First-principles data

Formula & Symmetry & Functional & Lowest optical phonon at the zone centre (negative if imaginary) [cm⁻¹] \\
\hline
orthorhombic RhAl3 & Cmcm & SevenNet-0 (machine-learned potential) & 49.00 \\